First-principles data

| Formula | Space group | Method | Result |
|---|---|---|---|
| Ti5CrSe6 | P-31m | MACE-MPA-0 (machine-learned potential) | G$_{Hill}$ 55.25 GPa; Hill Young's modulus E$_H$ 138.2 GPa; Γ-point frequency of the computational cell's topmost phonon branch 237.0 1/cm; Poisson's ratio (Hill) 0.251; v$_L$ (polycrystal) 5.241 km s⁻¹; v$_t$ (polycrystal) 3.021 km s⁻¹ |
| Al$_3$CuNiPt | P4mm, no. 99 | r2SCAN | electronic density of states near the Fermi level (within about 0.2 eV) 0.284 states/eV per atom; isotropically averaged Drude plasma energy 6.328 eV; ab-plane unscreened plasma frequency 6.856 eV; (ρλ)_avg over directions 10.80 10⁻¹⁶ Ω m²; basal-plane ρλ 9.481 10⁻¹⁶ Ω m²; ρ$_{0λ}$ along c 14.94 10⁻¹⁶ Ω m² |
| Rb$_6$H$_4$IBr | C2/m, no. 12 | PBEsol | lowest optical phonon frequency at Γ (imaginary shown as negative) 32.32 1/cm; ⟨ε$_∞$⟩ 2.905; long-wavelength refractive index n$_∞$ averaged over polarisation directions 1.704 |
| MoSnY$_2$O$_8$ | I$\bar{4}$, no. 82 | PBEsol | K$_0$ 137 GPa |